Calculated properties

rev-vdW-DF2 predicts that the reaction SiBr4* → SiBr3* + Br* on Si-terminated tetragonal MoSi2(112) (remark: this method missed its lab check) has a barrier height from the adsorbed reactant to the transition state of 0.37 eV and a saddle-point energy with respect to the gaseous reactant of -0.17 eV.

DD-RSH-CAM predicts that I on P's site in zinc-blende InP (F-43m) has a d_min(I–In), q = +2 of 2.94 Å and a displacement of I from the lattice site in charge state +2 of 0.03 Å.

rev-vdW-DF2 predicts that CH3CH2CH2CH3* on Al/Ir-terminated IrAl(110) (remark: this method missed its lab check) has a chemisorption or physisorption energy (negative if bound) of -0.43 eV and an E_f (vs. CH4(g), H2(g)) of 1.53 eV.

DFT-r2SCAN predicts that the sigma-3 asymmetric tilt grain boundary (771)/(113) with tilt axis [1-10] in fcc Al (remark: this method missed its lab check) has an excess energy of the grain boundary per unit area of 0.326 J/m^2 and an interfacial excess volume per unit area of 0.18 Å.

detailed balance with unit sticking on rev-vdW-DF2 gives surface-bound WBr5 on silicon-terminated tetragonal WSi2(112) (remark: this method missed its lab check on binding energies) a log10(k_des/s⁻¹) at 200 °C of -17.2, a log10(k_des/s⁻¹) at 300 °C of -11.1 and a log10(k_des/s⁻¹) at 400 °C of -6.8.

DFT-r2SCAN predicts that an O atom (bonded to 2 In, 1 Ga and 1 Zn; 3.22 Å from the defect) at an O vacancy (charge 0; the missing O was bonded to 1 In, 1 Ga and 1 Zn; nearest metals Zn at 2.2 Å, In at 2.2 Å, Ga at 2.6 Å, Zn at 3.2 Å and Zn at 3.3 Å) in low-density non-crystalline InGaZnO4 (mass density 5.53 g/cm³) (remark: such values missed their lab check; a learned potential made the glass; it may ionize in a larger cell) has a ¹⁷O quadrupole coupling C_Q (eQV_zz/h) of -2.98 MHz and an EFG asymmetry parameter η of 0.71.

PBEsol on r2SCAN geometries gives lithium interstitial in amorphous Al2SiO5 (charge state 0, averaged over the lowest-energy site in each cell) (remark: not checked against measurements; a learned potential made the glass; charge or spin leaves the guest in some cells) a solution energy referenced to bulk Li of -0.61 eV and an insertion energy relative to an isolated Li atom of -2.29 eV.

HSE06//r2SCAN+rVV10 gives H-terminated Si(100)-(2×1), one H per dimer atom, after substituting Cl for 3.4 H per nm² (surface unit cell of 1.18 nm²) (remark: r2SCAN+rVV10 missed its lab check on level shifts) a vacuum level shift relative to the unmodified surface, referenced to the electrostatic potential deep in the slab of 0.74 eV.